compound & space group & theory & conduction-band effective mass [m0] \\
\hline
C$_{20}$H$_{22}$Br$_2$N$_2$O$_2$ & P$\bar{1}$, no. 2 & r2SCAN+rVV10 & 2.00 \\
AgHg2Br5 & Cm & r2SCAN+rVV10 & 0.39 \\
Rb$_2$HfI$_4$Br$_2$ & I4/mmm, no. 139 & r2SCAN+rVV10 & 1.10 \\
LiBe$_2$AlTe$_4$ & I$\bar{4}$2m, no. 121 & r2SCAN+rVV10 & 0.51 \\
TlSeO4 & R32 & DFT-r2SCAN & 0.77 \\
FrCeCl$_5$ & Immm, no. 71 & r2SCAN+U & 49.00 \\
Cs$_2$CuBr$_2$Cl$_2$ & Cmce, no. 64 & r2SCAN+rVV10 & 5.40 \\
C$_{24}$H$_{12}$B$_2$N$_4$S$_4$ & P$\bar{1}$, no. 2 & r2SCAN+rVV10 & 2.20 \\
Cu$_2$MnBr$_4$ & I$\bar{4}$2m, no. 121 & r2SCAN+U+rVV10 & 0.27 \\
BaMnF$_5$ & C2/c, no. 15 & r2SCAN+U & 15.00 \\
Li$_2$BeGeSe$_4$ & I$\bar{4}$, no. 82 & DFT-r2SCAN & 0.79 \\
CaNbO$_2$N & P2$_1$/c, no. 14 & DFT-r2SCAN & 0.51 \\
Ba4CaMn2O9 & P321 & r2SCAN+U & 12.00 \\
SrBr$_2$ & Pnma, no. 62 & r2SCAN+rVV10 & 0.34 \\
KTlSb$_2$O$_4$ & C2, no. 5 & DFT-r2SCAN & 0.67 \\
LaEuZr$_2$O$_7$ & Imma, no. 74 & DFT-r2SCAN & 25.00 \\